crystal	symmetry	method	shear modulus μ [GPa]	Young's modulus [GPa]	Poisson ratio	ρ [g/cc]	bulk modulus of elasticity [GPa]	elastic anisotropy (universal index)	experiment
Al5AgS8	F-43m, #216	r2SCAN meta-GGA	36.5	96.6	0.32	3.20	91.6	1.4	Ag0.5Al2.5S4 (alloy, spinel, Fd-3m): density = 3.26 g/cm³ (X-ray density)
BaCa2Zn3	P4/mmm	r2SCAN meta-GGA	18.0	45.3	0.26	4.22	31.3	0.48	-
Nb4BBi2	I4/m	r2SCAN meta-GGA	69.4	172	0.24	9.92	107	0.19	-
Sc2AsSe	Pmmn, #59	r2SCAN meta-GGA	58.4	143	0.23	4.94	87.6	0.46	-